DFT results

With HSE06 (relaxed in HSE06), we obtain for oxygen interstitial (O_i) in low-density amorphous InGaZnO₄, density 4.75 g/cc (at a site where it rests at charge 0 as a peroxide ion, with O bonded to Ga at 1.90 Å, In at 2.28 Å, and O bonded to Zn at 2.15 Å, In at 2.25 Å, In at 2.26 Å) (remark: a learned potential made the glass; not checked against measurements, and a related check on crystals missed; the RPA puts such levels lower in energy; one site in one model; includes a lasting rearrangement of the glass) a (0/−2) CTL below the CBM of 1.15 eV. With HSE06 hybrid DFT, we obtain for N occupying the oxygen site in amorphous 10:1:1 In-Ga-Zn oxide (at an O site originally bonded to In at 2.08 Å, Zn at 2.09 Å, In at 2.11 Å, In at 2.52 Å) (remark: a learned potential made the glass; not checked against measurements, and a related check on crystals missed; the RPA puts such levels lower in energy; one site in one model; may include the glass's own relaxation) a (+1/−1) CTL below the CBM of 0.40 eV. With r2SCAN meta-GGA, we obtain for an intact O₂ molecule in the interstitial space of amorphous In–Ga–Zn oxide (In/Ga/Zn = 4/1/1) (at a site beside a void where it rests at charge 0 as a triplet O2 molecule, with O bonded to In at 2.49 Å, and O bonded to no metal) (remark: a learned potential made the glass; not checked against measurements, and a related check on crystals missed; one site in one model; includes a lasting rearrangement of the glass) a (0/−1) CTL below the CBM of 0.39 eV and a (−1/−2) CTL below the CBM of 0.33 eV. Calculations on fluorine incorporated in place of oxygen in an amorphous In-Ga-O network (In-to-Ga ratio of 1 to 5) (at an O site originally bonded to Ga at 1.91 Å, Ga at 2.06 Å, Ga at 2.07 Å, In at 2.33 Å) with r2SCAN meta-GGA (remark: a learned potential made the glass; not checked against measurements; one site in one model; in a larger cell the conduction band may take its electrons) yield a (+1/−1) CTL below the CBM of -0.86 eV. Calculations on interstitial oxygen in amorphous indium gallium zinc oxide (In:Ga:Zn = 3:1:1) (at a site where it rests at charge 0 as a peroxide ion, with O bonded to In at 2.16 Å, In at 2.19 Å, and O bonded to In at 2.16 Å, In at 2.19 Å, Zn at 2.48 Å) with HSE06 (relaxed in HSE06) (remark: a learned potential made the glass; not checked against measurements, and a related check on crystals missed; the RPA puts such levels lower in energy; one site in one model) yield a (0/−2) CTL below the CBM of 0.68 eV. Calculations on oxygen vacancy in amorphous In–Zn–O (In:Zn = 2:1) (mean over sites) with HSE06 (relaxed in HSE06) (remark: a learned potential made the glass; not checked against measurements; the RPA puts such levels lower in energy; leaves out sites that trap nothing, so probably too deep for the whole film; some of its traps are shallow in r2SCAN, and may ionise in a larger cell) yield a (+2/0) CTL below the CBM of -0.49 eV and an E_c − E_t(+2/0), both charges kept at one site of -0.31 eV. With HSE06 hybrid DFT, we obtain for N occupying the oxygen site in amorphous 2:1:1 In-Ga-Zn oxide (mean over sites) (remark: a learned potential made the glass; not checked against measurements, and a related check on crystals missed; a single hole may be bound too weakly) a (+1/0) CTL below the CBM of 0.70 eV, a (0/−1) CTL below the CBM of 0.82 eV, a (+1/0) CTL above the VBM of 1.62 eV and a (0/−1) CTL above the VBM of 1.50 eV. With HISS, we obtain for N on O's site in amorphous In-Ga-Zn oxide (In:Ga:Zn = 1:3:2) (at an O site originally bonded to Ga at 1.86 Å, Ga at 1.89 Å, In at 2.19 Å) (remark: a learned potential made the glass; not checked against measurements, and a related check on crystals missed; a single hole may be bound too weakly; one site in one model; includes a lasting rearrangement of the glass) a (+1/0) CTL below the CBM of 1.29 eV and a (+1/0) CTL above the VBM of 2.48 eV. Calculations on interstitial oxygen in amorphous indium gallium zinc oxide (In:Ga:Zn = 2:3:1) (at a site where it rests at charge 0 as a peroxide ion, with O bonded to Ga at 1.94 Å, In at 2.12 Å, and O bonded to Ga at 2.00 Å, In at 2.61 Å) with DD-PBE0 (remark: a learned potential made the glass; not checked against measurements, and a related check on crystals missed; a single hole may be bound too weakly; one site in one model; includes a lasting rearrangement of the glass) yield a (0/−1) CTL below the CBM of 1.53 eV, a (−1/−2) CTL below the CBM of 2.31 eV, a (0/−1) CTL above the VBM of 2.08 eV and a (−1/−2) CTL above the VBM of 1.30 eV. Calculations on N on O's site in amorphous In-Zn oxide (In:Zn = 1:1) (at an O site originally bonded to Zn at 1.87 Å, Zn at 1.95 Å, In at 2.03 Å) with HISS (remark: a learned potential made the glass; not checked against measurements, and a related check on crystals missed; one site in one model) yield a (+1/−1) CTL below the CBM of 0.85 eV and a (+1/−1) CTL above the VBM of 2.11 eV. Calculations on Cl occupying the oxygen site in amorphous 1:1:4 In-Ga-Zn oxide (at an O site originally bonded to Ga at 1.82 Å, Zn at 1.90 Å, Zn at 1.94 Å) with r2SCAN meta-GGA (remark: a learned potential made the glass; not checked against measurements; one site in one model) yield a (+1/−1) CTL below the CBM of -0.57 eV. With HSE06 (relaxed in HSE06), we obtain for F on O's site in amorphous In-Ga oxide (In:Ga = 3:1) (at an O site originally bonded to In at 2.14 Å, In at 2.19 Å, In at 2.28 Å) (remark: a learned potential made the glass; not checked against measurements; one site in one model) a (+1/−1) CTL below the CBM of -1.64 eV. With HSE06 (relaxed in HSE06), we obtain for interstitial O in amorphous In-Zn oxide (In:Zn = 1:3) (at a site where it rests at charge 0 as a peroxide ion, with O bonded to Zn at 1.94 Å, In at 2.17 Å, and O bonded to Zn at 1.98 Å, In at 2.24 Å, In at 2.63 Å) (remark: a learned potential made the glass; not checked against measurements, and a related check on crystals missed; one site in one model) a (0/−1) CTL below the CBM of 0.20 eV and a (0/−1) CTL above the VBM of 1.98 eV. With r2SCAN meta-GGA, we obtain for nitrogen incorporated in place of oxygen in an amorphous In-Ga-O network (In-to-Ga ratio of 1 to 1) (at an O site originally bonded to Ga at 1.98 Å, Ga at 2.04 Å, In at 2.16 Å, In at 2.54 Å) (remark: a learned potential made the glass; not checked against measurements, and a related check on crystals missed; the RPA puts such levels lower in energy; one site in one model) a (+1/−1) CTL below the CBM of 0.63 eV. Calculations on interstitial oxygen in amorphous indium gallium zinc oxide (In:Ga:Zn = 2:1:2) (at a site where it rests at charge 0 as a peroxide ion, with O bonded to Ga at 1.88 Å, Zn at 2.01 Å, and O bonded to In at 2.12 Å, Zn at 2.16 Å, In at 2.50 Å) with r2SCAN meta-GGA (remark: a learned potential made the glass; not checked against measurements, and a related check on crystals missed; a single hole may be bound too weakly; one site in one model) yield a (0/−1) CTL below the CBM of 0.53 eV, a (−1/−2) CTL below the CBM of 0.89 eV, a (0/−1) CTL above the VBM of 0.75 eV and a (−1/−2) CTL above the VBM of 0.38 eV. With r2SCAN+rVV10 with spin–orbit coupling, we obtain for K adatom on a freestanding h-BN monolayer (remark: the conduction band edge is a weakly bound state; such values missed their lab check) a (+1/0) CTL below the CBM of 2.39 eV. Calculations on interstitial hydrogen in amorphous indium gallium zinc oxide (In:Ga:Zn = 1:1:2) (162-atom sample no. 7) with DD-PBE0 (remark: a learned potential made the glass; not checked against measurements; corrected for the glass's own relaxation) yield a thermodynamic transition level (+1/-1) below E_C (most favorable site per charge state, only hydride configurations at q = -1) of -0.31 eV and a CTL (+1/-1) depth from the CBM, most stable site at each charge of -0.09 eV. Calculations on V_O in a-In-Ga-Zn-O (In:Ga:Zn = 3:2:1) (mean over samples) with HISS (remark: a learned potential made the glass; not checked against measurements) yield a CTL (+2/0) depth from the CBM, most stable site at each charge of 0.07 eV. Calculations on nitrogen incorporated in place of oxygen in an amorphous In-Zn-O network (In-to-Zn ratio of 1 to 5) (mean over sites) with r2SCAN meta-GGA (remark: a learned potential made the glass; not checked against measurements, and a related check on crystals missed; a single hole may be bound too weakly) yield a (+1/0) CTL below the CBM of 0.47 eV, a (0/−1) CTL below the CBM of 0.29 eV, a (+1/0) CTL above the VBM of 0.47 eV and a (0/−1) CTL above the VBM of 0.65 eV. With DD-PBE0, we obtain for a self-trapped hole center in the peroxide configuration (q = +2) in amorphous In-Ga-Zn oxide (4:2:3 cation ratio) (on atoms within a few Å of an O site at the top of the valence band, originally bonded to Zn at 1.90 Å, In at 2.04 Å, In at 2.17 Å) (remark: a learned potential made the glass; not checked against measurements, and a related check on crystals missed; one site in one model) a (+2/0) CTL below the CBM of 1.48 eV and a (+2/0) CTL above the VBM of 1.47 eV. Calculations on N on O's site in amorphous In-Ga-Zn oxide (In:Ga:Zn = 2:2:1) (at an O site originally bonded to In at 2.12 Å, Zn at 2.13 Å, In at 2.19 Å, In at 2.25 Å) with HSE06 (relaxed in HSE06) (remark: a learned potential made the glass; not checked against measurements, and a related check on crystals missed; one site in one model) yield a (+1/0) CTL below the CBM of 0.53 eV, a (0/−1) CTL below the CBM of 1.16 eV, a (+1/−1) CTL above the VBM of 1.61 eV, a (+1/0) CTL above the VBM of 1.93 eV and a (0/−1) CTL above the VBM of 1.30 eV. Calculations on an intact O₂ molecule in the interstitial space of amorphous In–Ga–Zn oxide (In/Ga/Zn = 1/2/1) (mean over sites beside voids) with DD-PBE0 (remark: a learned potential made the glass; not checked against measurements, and a related check on crystals missed) yield a (0/−2) CTL below the CBM of 1.12 eV, a (0/−1) CTL below the CBM of 1.27 eV and a (−1/−2) CTL below the CBM of 0.96 eV. Calculations on an interstitial O2 molecule in amorphous In-Ga-Zn oxide (In:Ga:Zn = 3:1:2) (mean over sites beside voids) with HISS (remark: a learned potential made the glass; not checked against measurements, and a related check on crystals missed) yield a (0/−2) CTL below the CBM of 0.94 eV, a (0/−1) CTL below the CBM of 1.01 eV and a (−1/−2) CTL below the CBM of 0.78 eV. Calculations on fluorine substituting for oxygen in amorphous In₂O₃ (at an O site originally bonded to In at 2.17 Å, In at 2.18 Å, In at 2.29 Å, In at 2.37 Å) with HISS (remark: a learned potential made the glass; not checked against measurements; one site in one model) yield a (+1/−1) CTL below the CBM of -1.30 eV.